DFT results

Calculations on hexagonal BaSr₂Ag₃P₃ (space group P6₃/mcm) with r2SCAN meta-GGA yield a magnetic moment of 0.00 μB per atom.